Calculated properties

At the DFT-PBEsol level, Cd₅STe₃Se [Cm] shows a volume per atom of 24.7 Å^3/atom.
According to MACE-MPA-0 (machine-learned potential), Mg₂Pd₂Ga₃ [C2/m] has a compression modulus of 76 GPa.
According to DFT (r2SCAN), HfZr₃O [Pm-3m] has a lattice constant a of 4.536 Å, a volumetric mass density of 8.332 g/cm3, an average nearest-neighbor distance ⟨dNN⟩ of 2.456 Å and an average distance between O and its 6 nearest neighbours of 2.268 Å.
According to DFT (r2SCAN), a neutral Ti-on-Hf antisite (Ti_Hf) (site 2 of 3) in Hf₅TiC₂N₄ [P-3m1] (36-atom cell) has an average outward breathing displacement of the defect's nearest neighbours of -0.008 Å and a max. displacement of host atoms of 0.033 Å.
According to hybrid DFT (HSE06), an As substitutional on Sn (As_Sn) in Y₅Sn₃ [P6₃/mcm] (1 in 12) has a mean density of states in a window of roughly ±0.4 eV centred on EF of 0.470 states/eV per atom.
At the hybrid DFT (HSE06) level, a Cd substitutional on Ag (Cd_Ag) in Sc₃AgIn₂ [P-3m1] (1 in 6) shows a mean density of states in a window of roughly ±0.4 eV centred on EF of 0.531 states/eV per atom.
At the optB88-vdW level, a neutral Ge vacancy defect (Vac_Ge) in Sc₂GeN [R-3m] (28-atom cell) shows a mean density of states in a window of roughly ±0.4 eV centred on EF of 0.403 states/eV per atom.
At the r2SCAN+rVV10 level, ordered WTe₀.₇₅S₁.₂₅ [Cm] shows an average distance between S and its 3 nearest neighbours of 2.411 Å and an average distance between Te and its 3 nearest neighbours of 2.721 Å.
At the DFT-PBEsol level, a neutral Zn vacancy (site 4 of 5) in Y2NiZn7 [P-4m2] (30-atom cell, from the pure elements) shows a ΔEf of 0.78 eV.
At the DD-RSH-CAM level, Mo substituting for Ta in Ba2LaTaO6 [C2/m] (1 in 4) shows a computed E_gap (HOMO-LUMO) of 3.414 eV, a total magnetization of the cell of 1 μ_B and a largest atomic spin magnetic moment of 0.860 μ_B.
According to SevenNet-0 (machine-learned potential), a P substitutional on C (P_C) (next to 3 Hf and 3 Nb) in HfTaNb₂C₄ [R3m] (1 in 16) has a substitution energy E_sub of 0.52 eV.
At the DFT-PBEsol level, a neutral Y vacancy (next to 2 P, 1 Si and 3 Te) in Y4SiPTe2 [P2/m] (32-atom cell, from the pure elements) shows a ΔEf of 3.91 eV.